First-principles data

ordered Mg<sub>0.5</sub>Zn<sub>0.5</sub>SnO<sub>2</sub> (P4/mmm, no. 123) by DFT (PBEsol) (remark: doubtful: the cell and its end members may not have kept one structure) => mixing energy relative to Mg<sub>3</sub>ZnO<sub>4</sub> and Sn<sub>3</sub>ZnO<sub>4</sub> in the Pm-3m structure 157.3 meV atom⁻¹